Q: What does DFT-PBEsol give for tetragonal YScSi (No. 139)?
A: The density is 4.06 g/cm³, the energy above competing phases is 2 meV/atom and the states at Fermi level is 1.29 per eV per atom.

Task: estimate the DFT (r2SCAN) result for tetragonal Cr2CoB2 (No. 127).
Answer: density 6.84 g/cm³, energy above competing phases 25 meV/atom, cohesive energy 5.13 eV/atom and states at Fermi level 0.47 per eV per atom

Experiment gives HfN (Fm-3m) a density of 14 g/cm³ (theoretical density) and a cohesive energy of 8.04 eV per atom.
Q: What does DFT (r2SCAN) give for hexagonal hafnium nitride (No. 194)?
A: The density is 13.75 g/cm³, the cohesive energy is 7.49 eV/atom and the states at Fermi level is 0.099 per eV per atom.

Task: estimate the DFT (r2SCAN) result for Nd3Ni6Si2 (Im-3m).
Answer: density 7.96 g/cm³, energy above competing phases 34 meV/atom and states at Fermi level 0.38 per eV per atom

Task: estimate the r2SCAN+rVV10 result for tetragonal Ca4SnAs4 (No. 114).
Answer: density 3.89 g/cm³, energy above competing phases 66 meV/atom and cohesive energy 3.82 eV/atom

Q: What does r2SCAN+rVV10 give for monoclinic CsSc13Hf2Se12S12 (No. 10)?
A: The density is 3.73 g/cm³ and the cohesive energy is 5.44 eV/atom.

Task: estimate the DFT (r2SCAN) result for orthorhombic W4CoNiB4 (No. 47).
Answer: density 14.59 g/cm³, energy above competing phases 1 meV/atom, cohesive energy 7.04 eV/atom and states at Fermi level 0.39 per eV per atom

Task: estimate the DFT (r2SCAN) result for orthorhombic Ba2AgSi3 (No. 70).
Answer: density 4.84 g/cm³, energy above competing phases -100 meV/atom and cohesive energy 4.01 eV/atom

Task: estimate the r2SCAN+rVV10 result for rhombohedral Cs8HO3 (No. 166).
Answer: density 3.41 g/cm³, energy above competing phases 29 meV/atom, cohesive energy 2.38 eV/atom and states at Fermi level 0.10 per eV per atom

Q: What does DFT (r2SCAN) give for rhombohedral YBi4 (No. 166)?
A: The density is 9.12 g/cm³, the energy above competing phases is 334 meV/atom, the cohesive energy is 2.77 eV/atom and the states at Fermi level is 0.96 per eV per atom.

Task: estimate the DFT (r2SCAN) result for orthorhombic Ge11Ir5O32 (No. 25).
Answer: density 8.03 g/cm³, energy above competing phases 49 meV/atom, cohesive energy 5.02 eV/atom and states at Fermi level 0.14 per eV per atom

Q: What does DFT (r2SCAN) give for tetragonal Pb12Ti11MoO35F (No. 99)?
A: The density is 7.84 g/cm³, the energy above competing phases is 22 meV/atom, the cohesive energy is 5.67 eV/atom and the states at Fermi level is 0.00 per eV per atom.

Task: estimate the DFT (r2SCAN) result for Sr7Ta2O12 (R32).
Answer: density 5.93 g/cm³, energy above competing phases 10 meV/atom and cohesive energy 6.17 eV/atom

Q: What does DFT-PBEsol give for YMgF5 (C2/c)?
A: The density is 3.52 g/cm³.

Task: estimate the r2SCAN+U result for monoclinic Cu2TiO3 (No. 12).
Answer: density 4.34 g/cm³

Q: What does DFT (r2SCAN) give for orthorhombic Y3O3(BO3) (No. 36)?
A: The density is 4.93 g/cm³ and the cohesive energy is 7.08 eV/atom.

Task: estimate the DFT (r2SCAN) result for tetragonal Sc4O5 (No. 87).
Answer: density 4.13 g/cm³, energy above competing phases 89 meV/atom, cohesive energy 6.85 eV/atom and states at Fermi level 0.33 per eV per atom

Task: estimate the DFT (r2SCAN) result for trigonal LiSr7Ir16O48 (No. 157).
Answer: density 7.38 g/cm³, energy above competing phases 31 meV/atom and cohesive energy 5.01 eV/atom

Q: What does r2SCAN+rVV10 give for tetragonal Al2TeO6 (No. 136)?
A: The density is 5.37 g/cm³, the energy above competing phases is -132 meV/atom and the cohesive energy is 5.46 eV/atom.

Q: What does DFT (r2SCAN) give for orthorhombic Ti5Ge4 (No. 62)?
A: The density is 6.12 g/cm³, the energy above competing phases is -22 meV/atom, the cohesive energy is 5.05 eV/atom and the states at Fermi level is 0.52 per eV per atom.

Q: What does r2SCAN+U give for tetragonal CaCo3As8O16 (No. 118)?
A: The density is 4.29 g/cm³ and the energy above competing phases is 30 meV/atom.

Task: estimate the DFT (r2SCAN) result for rhombohedral Co2Cr3O12 (No. 148).
Answer: density 3.46 g/cm³, energy above competing phases 2 meV/atom and cohesive energy 4.75 eV/atom

Q: What does DFT (r2SCAN) give for tetragonal HfNb5Ge6Sb5Te (No. 99)?
A: The density is 8.58 g/cm³, the energy above competing phases is 27 meV/atom, the cohesive energy is 4.68 eV/atom and the states at Fermi level is 0.29 per eV per atom.

Q: What does DFT (r2SCAN) give for trigonal Ti14W4B4C17 (No. 164)?
A: The density is 7.10 g/cm³, the energy above competing phases is 78 meV/atom and the states at Fermi level is 0.14 per eV per atom.

Q: What does DFT (r2SCAN) give for hexagonal PbZr3N2 (No. 187)?
A: The density is 8.82 g/cm³, the cohesive energy is 6.17 eV/atom and the states at Fermi level is 0.228 per eV per atom.

Q: What does DFT (r2SCAN) give for orthorhombic TaNi2Ir (No. 63)?
A: The density is 15.68 g/cm³, the energy above competing phases is -18 meV/atom, the cohesive energy is 6.56 eV/atom and the states at Fermi level is 0.28 per eV per atom.

Task: estimate the DFT (r2SCAN) result for hexagonal Ca10(O2)(PO4)6 (No. 174) (no spin).
Answer: density 3.13 g/cm³ and cohesive energy 5.81 eV/atom

Task: estimate the DFT (r2SCAN) result for hexagonal Ru3B2 (No. 189).
Answer: density 9.94 g/cm³, energy above competing phases 45 meV/atom, cohesive energy 6.49 eV/atom and states at Fermi level 0.35 per eV per atom

Q: What does DFT (r2SCAN) give for Ga15TcON15 (Cm)?
A: The density is 6.12 g/cm³, the energy above competing phases is 127 meV/atom and the cohesive energy is 4.44 eV/atom.

Task: estimate the DFT (r2SCAN) result for monoclinic AgPd7O12 (No. 10).
Answer: density 7.49 g/cm³, energy above competing phases 59 meV/atom, cohesive energy 3.72 eV/atom and states at Fermi level 0.20 per eV per atom

Q: What does DFT (r2SCAN) give for orthorhombic MgTi2N3 (No. 71)?
A: The density is 4.69 g/cm³, the energy above competing phases is 5 meV/atom, the cohesive energy is 5.94 eV/atom and the states at Fermi level is 0.27 per eV per atom.

Q: What does DFT (r2SCAN) give for tetragonal La2Ti3O9 (No. 140)?
A: The density is 5.33 g/cm³, the energy above competing phases is 9 meV/atom and the cohesive energy is 6.96 eV/atom.